Within PBEsol, the (001) surface of Au (22.4 Å film) is found to have a density of states within about 0.2 eV of the Fermi level of 0.272 states/eV per atom.

MgCdSn2O6 (magnesium cadmium tin oxide) (space group R3, No. 146) was studied in PBE+D3(BJ) (remark: doubtful: it includes the strain energy of another functional's geometry), where its energy of mixing from MgSnO3 and CdSnO3 in the R32 structure equals 0.024 meV/atom.

Ga8Se5S3 (space group P3m1) was studied in LDA, where its calculated widest gap near the Fermi level equals 0.797 eV and its calculated gap between filled and empty levels equals 0.797 eV.

ordered PbS0.5Se0.5 (space group R-3m, No. 166) was studied in PBE, where its lattice constant a equals 4.318 Å, its lattice constant c equals 21.16 Å, its density equals 7.661 g/cm³, its mean distance to the nearest neighbour equals 3.035 Å and its shortest distance between two atoms equals 3.015 Å.

Within PBE, a neutral O self-interstitial in delafossite CoO2Pd (28-atom cell, from the pure elements) (remark: doubtful) is found to have a formation energy of 0.99 eV.

The (110) surface of MnCoPdNi intermetallic (space group Pmm2, No. 25) (8.5 Å film) was studied in PBEsol, where its work function equals 4.85 eV.

CoOPtSe (space group R3m, No. 160) was studied in MACE-MPA-0 (machine-learned potential) (remark: doubtful: it relaxed to a cell whose proportions differ from the given one's by over 8%; without LO-TO splitting), where its highest zone-center phonon equals 398 cm⁻¹.

The (11-20) surface of InGaS3 (space group R3c) (6.4 Å film) was studied in HSE06@PBE, where its ionization energy equals 6.86 eV.

Within PBE+D3, the (11-20) surface of As2Ga2InSb (space group P3m1, No. 156) (8.6 Å film) is found to have an electron affinity of 3.94 eV.

Within r²SCAN+rVV10, a neutral interstitial O atom in ordered AlP0.75As0.25 (space group I-42m, No. 121) (under -0.5% of biaxial strain in the (001) plane, 40-atom cell) is found to have a calculated widest gap near the Fermi level of 1.847 eV and a calculated gap between filled and empty levels of 1.847 eV.

Within optB88-vdW, the (010) surface of TiPdSi2 (space group Pmc21) (4.8 Å film) is found to have an ionization energy of 4.72 eV.

Within PBE, Zn-site Mg (site 3 of 4) in CdZn2O3 (cadmium zinc oxide) (space group P3m1, No. 156) (1 in 12) is found to have a substitution energy of -2.51 eV.